Simulation summary

## ordered Si0.5Ge0.5 (space group Cm), (010) surface, 5.9 Å film, hydrogen-capped
DFT (r2SCAN) results
E_vac − E_CBM: 3.18 eV

## Tl5BiTe4 (space group C2/m), (110) surface, 8.8 Å film
DFT-LDA results
ionization potential: 4.74 eV

## Cd2HgSeTe2 (space group Cm), (010) surface, 4.5 Å film
hybrid DFT (HSE06) results
ionization potential: 5.84 eV

## Ta4WSe10, substitutional bismuth on the tantalum site (BiTa) (site 4 of 4) in a sheet, 1 in 8
r2SCAN+SOC results
density of states within about 0.4 eV of the Fermi energy: 0.384 states/eV per atom

## Nb3Sb2Te5 (space group I-43m), substitutional lead on the antimony site (PbSb), 1 in 8
DFT (PBEsol) results
remark: doubtful: the moment doesn't fit the electron count, so bands are partly filled on this k-mesh
total magnetization of the cell: 0.726 Bohr magnetons
largest single-site spin moment (m_max): 0.103 Bohr magnetons

## RhSbSe (space group P213)
BLYP results
theoretical largest energy gap near the Fermi level: 0.706 eV
theoretical energy separation between the highest filled and lowest empty states: 0.706 eV

## Co4ZnGa3 (space group R-3m)
DFT (PBEsol) results
volume per atom: 11.4 Å3/atom

## RhCo2Pt, slab cut parallel to the (100) plane, about 7 Å thick
hybrid DFT (HSE06) results
theoretical VBM–CBM gap: 0.00 eV

## V2Fe3Pt3 (space group Pmmm), neutral vanadium antisite on the iron site (site 1 of 3), 32-atom cell, from the pure elements
BEEF-vdW results
remark: doubtful: it includes the strain energy of another functional's geometry
formation energy: 0.49 eV

## RuRh3 (space group I4/mmm), neutral Ru vacancy, 32-atom cell
DFT (r2SCAN) results
mean radial displacement of the defect's first coordination shell (positive outward): 0.000 Å
largest displacement magnitude among host-lattice atoms: 0.021 Å

## cadmium diarsenide (CdAs2) (space group I4122), substitutional strontium on the cadmium site (SrCd), 1 in 16
r2SCAN+rVV10 results
remark: doubtful: it includes the strain energy of another functional's geometry
substitution energy: -1.67 eV

## LiNbO3-type magnesium titanium trioxide
r2SCAN+rVV10 results
E_f: -3.28 eV/atom
experiment: MgTiO3 (geikelite, R-3): formation enthalpy -1572.8 kJ/mol, or -3.2602 eV/atom (298.15 K)

## GaAlNAs (space group Pmn21), Zn substituting for Al, 1 in 8
WC results
density of states within about 0.4 eV of the Fermi energy: 0.062 states/eV per atom

## ordered Cd0.25Zn0.75Te (space group R3m), (11-20) surface, 10.9 Å film
bond-order (force field) results
surface energy σ: 0.67 J/m^2

## distrontium copper trioxide (Sr2CuO3) (space group Immm)
DFT (PBEsol) results
density of states within about 0.4 eV of the Fermi energy: 0.124 states/eV per atom

## Re2SSe2Te (space group P-1), free-standing 2D crystal, 1 layer
r2SCAN+D3(BJ) results
theoretical smallest valence-to-conduction band gap at the same k-point: 1.480 eV